- Ca4ScGa5O13 (space group I-4): CAM-B3LYP (remark: doubtful: it includes the strain energy of another functional's geometry) energy of mixing from Ca4Sc6O13 and Ca4Ga6O13 in the I-43m structure 3.996 meV/atom